First-principles data

NaLi2LaP2 [P-3m1] / r²SCAN / electron DOS effective mass: 1.4 mₑ / Nc at room temperature: 4.1e+19 cm⁻³ / gap to the next-higher conduction band: 1.36 eV / hole mass: 0.61 mₑ / effective hole mass for density of states calculations: 1.1 mₑ / effective density of states in the valence band at room temperature: 2.9e+19 cm⁻³
ScMg3Zn8 intermetallic [R3m] / r²SCAN / hyperbolic bandwidth: 0.00 eV / absorptive part ε2 of the interband dielectric function averaged from 800 to 2500 nm: 70
RbZnSnCl5 (rubidium zinc tin chloride) [C2/c], 119Sn nuclear gamma resonance (NGR) spectrum / r²SCAN+rVV10 / isomer shift at Sn nuclei (CaSnO3 or SnO2 standard): 4.37 mm/s / electric quadrupole splitting at the tin nucleus: 0.85 mm/s / electric field gradient Vzz at Sn: -10.2 ×10²¹ V/m² / tin electric field gradient (EFG) asymmetry parameter: 0.16
SrRbAsCl6 [P312] / r²SCAN+rVV10 shifted to the HSE06 gap / real part of the refractive index at 589 nm with the electric field perpendicular to c: 1.88 / index of refraction for c-polarized light (589 nm): 1.86